Computed values

crystal & space group & system & method & remark & result \\
\hline
Mg2 Sc1 Y3 & - & thin (101)-oriented layer, approximately 14 Å in thickness, {301}-oriented in the parent tetragonal frame, lithium in place of the outermost magnesium & GGA-PBEsol & - & density of states within about 0.2 eV of the Fermi level 1.426 states/eV per atom \\
Ni1 Ru2 & No. 63 & (0 0 1) slab, 4.2 Å slab & r²SCAN & - & density of states within about 0.2 eV of the Fermi level 1.365 states/eV per atom \\
Ca1 La1 Zn1 & No. 107 & (1 0 0) slab, 9.0 Å slab & BEEF-vdW & - & density of states within about 0.2 eV of the Fermi level 1.255 states/eV per atom \\
Fe8 N1 & - & thin (101)-oriented layer, roughly 8 Å in thickness, outermost Fe sites occupied by Mn & GGA-PBEsol & - & density of states within about 0.2 eV of the Fermi level 0.918 states/eV per atom; spin polarisation near the Fermi level -13.39 % \\
CaIrSn3 & I4mm & (100) surface, 7.1 Å film & HSE06 & doubtful: the cells may differ in a second way, such as a distortion that only some of them made, so their differences needn't come from the stated change & density of states within about 0.2 eV of the Fermi level 0.382 states/eV per atom \\
Ca4 Pd1 Pt2 & - & thin (0001)-oriented layer, thickness ≈ 8 Å, indices referred to the ordered cell & mBEEF & - & density of states within about 0.2 eV of the Fermi level 0.344 states/eV per atom \\
ordered Sn$_{0.5}$Ge$_{0.25}$Si$_{0.25}$ & No. 164 & - & r²SCAN & - & density of states within about 0.2 eV of the Fermi level 0.203 states/eV per atom \\
C4 Sc2 Ta3 & No. 12 & (0 0 1) slab, 6.9 Å slab & GGA-PBEsol & - & density of states within about 0.2 eV of the Fermi level 0.593 states/eV per atom \\